Calculated properties

| crystal | symmetry | functional | remark | energy of mixing from Ta2CS2 and Ta2CSe2 in the R-3m structure [meV/atom] |
|---|---|---|---|---|
| ordered Ta₂CSe₁.₅S₀.₅ | Pm | DFT (LDA) | doubtful: it includes the strain energy of another functional's geometry | -0.627 |